Simulation summary

vdW-DF-cx run on monoclinic SrTiF5 [C2/c], Zr_Ti defect, 1 out of 4 finished: theoretical largest spacing between adjacent energy levels near the Fermi level = 4.926 eV, theoretical occupied-unoccupied gap = 0.000 eV
PBEsol run on In2AuCoSb2, thin film exposing the (11-20) face, ~9 Å thick, indexed on the ordered crystal's axes finished: E_vac − EF = 4.51 eV
PBEsol run on NbNi3, thin film exposing the (0001) face, ~13 Å thick finished: near-Fermi-level density of states (DOS, window half-width ≈ 0.2 eV) = 0.503 states/eV per atom
LDA run on hexagonal Ni5Ge3 [P63/mcm], neutral Va_Ni defect (8-fold site), simulation box of 32 atoms finished: near-Fermi-level density of states (DOS, window half-width ≈ 0.4 eV) = 0.441 states/eV per atom
optB88-vdW run on NbWSSe3 [Pmn21] (remark: doubtful: it includes the strain energy of another functional's geometry) finished: heat of formation = -0.80 eV/atom
r2SCAN run on trigonal HfNi2As2 [P-3m1], (11-20)-oriented surface, film thickness 3.9 Å finished: near-Fermi-level density of states (DOS, window half-width ≈ 0.2 eV) = 0.636 states/eV per atom
PBEsol run on orthorhombic Y3GeTe2 [Immm] finished: cell volume per atom = 27.0 Å3/atom
PBEsol run on tetragonal ZrRu2Si2 [I4/mmm], neutral Si_Zr defect, simulation box of 25 atoms finished: near-Fermi-level density of states (DOS, window half-width ≈ 0.4 eV) = 0.491 states/eV per atom
optB86b-vdW run on Ta3VFe4P4 [Pm] (remark: doubtful: it includes the strain energy of another functional's geometry) finished: alloy formation enthalpy from the Pnma parent compounds VFeP and TaFeP = 4.366 meV per atom
HSE06 run on SnGe5 [Cmc21], (110) surface, 12.3 Å film, hydrogen-capped finished: electron affinity = 3.30 eV
r2SCAN+rVV10 run on WMoS3Te [R3m], neutral S-on-Mo antisite, 24-atom cell finished: mean outward NN displacement Δr around the defect = 0.089 Å, largest atomic shift in the host crystal = 0.117 Å
r2SCAN run on tetragonal Pd5ZnP [P4/mmm], S_P defect, 1 out of 4 finished: near-Fermi-level density of states (DOS, window half-width ≈ 0.4 eV) = 0.356 states/eV per atom
r2SCAN run on orthorhombic Rb2PdSe2 [Immm], neutral Pd_i defect, 35-atom cell, μi = μi(pure element) finished: formation enthalpy = 1.44 eV
SOGGA run on tetragonal La2CuIn7 [P4mm], neutral Va_In defect (site 2 of 5), 30-atom cell, μi = μi(pure element) (remark: doubtful: it includes the strain energy of another functional's geometry) finished: formation enthalpy = 0.06 eV
HSE06 run on tetragonal Zr3RuLiZn [I4/mmm] finished: heat of formation = -0.28 eV/atom
PBEsol run on rhombohedral Fe4CoGa2 [R-3m], Os_Fe defect (next to 3 Co, 7 Fe and 4 Ga), 1 out of 16 finished: near-Fermi-level density of states (DOS, window half-width ≈ 0.4 eV) = 0.869 states/eV per atom, spin polarization near the Fermi level = 3.62 %, max. atomic spin moment ms = 2.221 μB
HSE06 run on tetragonal La2Ni2GeSi [P4mm], Zn_Si defect, 1 out of 4 finished: near-Fermi-level density of states (DOS, window half-width ≈ 0.4 eV) = 0.503 states/eV per atom
r2SCAN run on monoclinic ScVP2O8 [C2/m] finished: unit-cell parameter a = 7.892 Å, b = 5.273 Å, cell length c = 6.480 Å, crystal density = 3.521 g/cc, average nearest-neighbor distance = 1.607 Å, mean interatomic distance between phosphorus and its 4 nearest neighbouring atoms = 1.537 Å
HSE06 run on tetragonal HfRu2Si2 [I4/mmm], (100)-oriented surface, film thickness 8.1 Å finished: theoretical band gap = 0.00 eV
PBEsol run on ScGeO [P4/nmm], (100) surface, 7.4 Å film finished: surface energy γ = 1.19 J/m^2
PET-MAD-S 1.6 (machine-learned potential) run on tetragonal LaPd5Al2 [I4/mmm] finished: bulk modulus K = 116 GPa
mBEEF run on tetragonal CsIF [I4/mmm], (110)-oriented surface, film thickness 12.3 Å finished: ionization potential = 5.70 eV
PET-OMAD-S (machine-learned potential) run on orthorhombic Pt3AgCu2Al2 [Pmmm], Pd_Cu defect, 1 out of 8 finished: ΔE_sub = -0.31 eV
rVV10 run on TaSn2 [I4/mcm] finished: near-Fermi-level density of states (DOS, window half-width ≈ 0.2 eV) = 0.592 states/eV per atom